Simulation summary

Mg3Cd4 [C2/m] / LDA / mean distance from Cd to its 12 nearest neighbours: 3.053 Å